DFT results

When a defect pair of a C substitutional on N and an O substitutional on N in wurtzite aluminum nitride (charge -1, spin 1/2, about Cs symmetry, nucleus: N with 4 Al at 1.87 to 1.90 Å, 1.9 Å from the atom with the most spin, mean of 2 alike) is calculated with r²SCAN on HSE06 geometries (remark: this charge is never the stable one; the sign means little, as η is near 1), the quadrupolar coupling constant C_Q for nitrogen-14 is -0.17 MHz.